DFT results

tetragonal SnMg3Se4 (100) (space group I-42m, no. 121), thickness t = 6.1 Å | HSEsol | VBM depth below vacuum 5.80 eV